Computed values

r²SCAN gives Mo substituting for Ta in TaNb4N5 (P-6m2) (1 in 4) an average DOS within approximately ±0.4 eV of the Fermi level of 0.080 states/eV per atom. LDA predicts that monoclinic Nb$_3$AsP$_2$ (Cm, monoclinic) has an average DOS within approximately ±0.4 eV of the Fermi level of 0.275 states/eV per atom. PBEsol predicts that RuIr2Si6 (P-3m1) has an average DOS within approximately ±0.4 eV of the Fermi level of 0.456 states/eV per atom. PBEsol gives a 2D slab of SbNbSe$_4$ (under +3% of biaxial strain in its plane) an average DOS within approximately ±0.4 eV of the Fermi level of 0.285 states/eV per atom. PBE predicts that hexagonal Al$_4$As$_2$S$_3$ (P$\bar{6}$m2, hexagonal) (remark: doubtful) has an average DOS within approximately ±0.4 eV of the Fermi level of 0.215 states/eV per atom. PBEsol predicts that Cd substituting for Ag (next to 6 Ag and 6 In) in AgIn (Pm) (20% Cd) has an average DOS within approximately ±0.4 eV of the Fermi level of 0.351 states/eV per atom. PBEsol gives a neutral Rh vacancy (VRh) (next to 2 As, 4 Ga and 8 Rh) in orthorhombic Rh$_5$Ga$_2$As (Pbam, orthorhombic) (32-atom cell) an average DOS within approximately ±0.4 eV of the Fermi level of 0.532 states/eV per atom. MS2 predicts that neutral Ge on the W site (GeW) in tetragonal WGeSi (I4mm, tetragonal) (27-atom cell) (remark: doubtful: the average over energy may be far from the value at the Fermi level itself, and can even change the other way) has an average DOS within approximately ±0.4 eV of the Fermi level of 0.240 states/eV per atom. WC predicts that a Ta-for-Zr substitution (TaZr) in cubic HfZrMo$_4$ (F$\bar{4}$3m, cubic) (1 in 4) has an average DOS within approximately ±0.4 eV of the Fermi level of 0.591 states/eV per atom. PBE gives neutral N on the C site (NC) (site 1 of 2) in rhombohedral Ti$_4$C$_3$N (R$\bar{3}$m, rhombohedral) (32-atom cell) an average DOS within approximately ±0.4 eV of the Fermi level of 0.252 states/eV per atom. PBE predicts that W substituting for Sc (site 2 of 5) in ScZr (P3m1) (5% W) has an average DOS within approximately ±0.4 eV of the Fermi level of 1.357 states/eV per atom. PBE predicts that an Au-for-Mg substitution (AuMg) in hexagonal MgPb$_2$ (P$\bar{6}$m2, hexagonal) (25% Au) (remark: doubtful) has an average DOS within approximately ±0.4 eV of the Fermi level of 0.452 states/eV per atom. PBE gives trigonal Si$_8$Ge$_3$C$_3$Sn$_2$ (P3m1, trigonal) an average DOS within approximately ±0.4 eV of the Fermi level of 0.203 states/eV per atom. PBE gives neutral Ti on the Hf site (TiHf) in orthorhombic HfTiSi$_4$ (Amm2, orthorhombic) (30-atom cell) an average DOS within approximately ±0.4 eV of the Fermi level of 0.279 states/eV per atom. LDA predicts that trigonal Ba$_3$N (P$\bar{3}$1m, trigonal) has an average DOS within approximately ±0.4 eV of the Fermi level of 0.661 states/eV per atom. r²SCAN gives a C-for-B substitution (CB) (site 2 of 4) in monoclinic WCrB$_8$ (C2/m, monoclinic) (4.17% C) an average DOS within approximately ±0.4 eV of the Fermi level of 0.126 states/eV per atom. PBE predicts that tetragonal HfPdBi (I4mm, tetragonal) has an average DOS within approximately ±0.4 eV of the Fermi level of 0.534 states/eV per atom. PBE predicts that MnP-type palladium monosilicide has an average DOS within approximately ±0.4 eV of the Fermi level of 0.259 states/eV per atom. r²SCAN gives a Zr-for-Hf substitution (ZrHf) (next to 2 C and 4 N) in orthorhombic Hf$_4$CN$_3$ (Cmmm, orthorhombic) (6.25% Zr) an average DOS within approximately ±0.4 eV of the Fermi level of 0.255 states/eV per atom. AM05 gives BaSrAg4As4 (I41/amd) an average DOS within approximately ±0.4 eV of the Fermi level of 0.345 states/eV per atom. PBEsol predicts that a neutral Nb vacancy (VNb) (next to 4 C and 2 N) in monoclinic Hf$_4$Nb$_2$C$_3$N$_3$ (Pm, monoclinic) (24-atom cell) has an average DOS within approximately ±0.4 eV of the Fermi level of 0.189 states/eV per atom. r²SCAN gives tetragonal Y$_2$PtZn (P4/mmm, tetragonal) an average DOS within approximately ±0.4 eV of the Fermi level of 0.551 states/eV per atom. LDA predicts that a Ga-for-Ge substitution (GaGe) in orthorhombic PtPdGeSi (Pmn2$_1$, orthorhombic) (12.5% Ga) has an average DOS within approximately ±0.4 eV of the Fermi level of 0.272 states/eV per atom. r²SCAN gives B substituting for N (next to 4 Hf and 2 Ti) in HfTi2N3 (I4/mmm) (1 in 15) an average DOS within approximately ±0.4 eV of the Fermi level of 0.376 states/eV per atom.